Computed values

When P<sub>2</sub>Ru<sub>2</sub>Y (space group I4/mmm) is calculated with PBEsol+DMFT, the highest long-lived on-site d-electron moment in the paramagnetic (PM) phase is 0.063 μ_B, the maximum short-time (τ = 0) d-shell moment is 1.441 μ_B and the effective mass enhancement is 1.072.
We ran DFT-HSE06 on IrNb<sub>5</sub> (space group P2/m) and found that its DOS within ~0.4 eV of E<sub>F</sub> is 0.604 states/eV per atom.